Formula; Symmetry; Case; Method; Remark; Mean electron mass [m_e]
InGaSSe; P3m1; 2D slab, 2-layer slab; HSE06+D3; -; 0.19
CdSn5Se6; C2/m; -; r2SCAN meta-GGA; doubtful: the gap is so narrow that the bands may be inverted; 0.21
Bi6Se2S4Te3; Cm; -; rev-vdW-DF2; -; 0.14
BeCd4SSe4; R3m; -; r2SCAN+D3(BJ); -; 0.13